Computed values

| Formula | Space group | Case | Functional | Remark | Result |
|---|---|---|---|---|---|
| Cu(P(CH3)3)(acac) adsorbed on Al-terminated θ-CuAl2(001) precovered with 16.4 H per nm² | - | 1.83 nm² cell, acac: acetylacetonate | rev-vdW-DF2 | this method missed its lab check on clean surfaces; the surface itself rearranges; a bond is so stretched that an adsorbate may be little more than its pieces; the layer rearranges into a higher form than its reference, and a lower one may exist; an adsorbed state may be short-lived; it may split as it lands; may include a further rebuilding of the surface | adsorption energy (negative values indicate binding) -2.05 eV |
| tetragonal W2N of β-Mo2N type, bare (001) surface | - | ordered monolayer of the amine C4H11N (R-NH2 → RNH2*, R = butyl), surface density 3.64 molecules per nm², 2 in each cell | optB88-vdW on rev-vdW-DF2 geometries | not checked against measurements; noisy by about 0.05 eV | work function of the bare surface 4.23 eV |
| otherwise H-saturated Ge(001)(2×1) | - | reaction GeH2* → Ge* + H2(g) (elimination from an adsorbed fragment; the group's H leaves with one of its own H atoms) bridging neighbouring atoms of two dimers in one row (Ge and Ge), 2.56 nm² surface cell | transition-state theory on ωB97M-V//r2SCAN+rVV10 | not checked against measurements | log₁₀ of the first-order rate constant for barrier crossing at 300 °C, in s⁻¹ -1.3; log₁₀ of the first-order rate constant for barrier crossing at 400 °C, in s⁻¹ 0.9; log₁₀ of the first-order rate constant for barrier crossing at 500 °C, in s⁻¹ 2.6 |
| zinc-blende GaAs | F-43m | Se on As's site next to a vacancy of Ga, charge -2, atom: Se with 3 Ga at 2.48 Å, part of the defect | r²SCAN | - | ground-state Bader charge of Se -0.67 e |
| Ga-Zn-O in the amorphous phase (Ga:Zn at. ratio 1:2) | - | Ga atom (bonded to 4 O and 1 H; to 4 O without the defect; 1.79 Å from the defect) at interstitial H (charge -1; as H on metal; nearest metals Zn at 1.7 Å, Ga at 1.8 Å, Ga at 2.7 Å, Zn at 2.8 Å and Zn at 3.0 Å) | HSE06 on r2SCAN geometries | such values missed their lab check; a learned potential made the glass; usually not the lowest form at this charge; includes a lasting rearrangement of the glass; the sign means little, as η is near 1 | ⁷¹Ga NMR quadrupolar coupling parameter C_Q 4.2 MHz |
| InGaZnO4 (R3m) with P on 11.1% of the In sites (1.4×10²¹ cm⁻³) | - | crystal with Ga and Zn in separate layers, periodic array of neutral dopants, at the undoped r2SCAN lattice, site symmetry m, no spin-orbit coupling | HSE06 on r2SCAN geometries | not checked against measurements; another form is close in energy, and other methods may prefer it; the conduction band edge is ill-defined | change in energy on doping of the lowest level arising from the conduction band edge splitting -1.627 eV; spectral weight of the lowest sublevel of the split CBM 23 %; E(2nd-lowest split CBM level, doped) − E_CBM(undoped) 0.353 eV; unfolded spectral weight of the second-lowest component of the split conduction band minimum 73 % |
| zinc-blende InP | F-43m | interstitial Ta, in the lowest form on its migration path | HSE | the same calculation in r2SCAN missed its lab check | relaxation volume in charge state +4 with the Fermi level at the valence band maximum 35.6 Å³; charge-state +4 relaxation volume, Fermi level pinned to the conduction band edge 92.4 Å³ |
| Ti5Si3 | P6_3/mcm, #193 | random vacancies on the Si sublattice, 6.2 per 100 lattice sites, i.e. 17% of the Si sublattice, ferromagnetic initialization | GGA-PBEsol | relaxed without spin | DOS at EF 0.86 states/(eV atom) |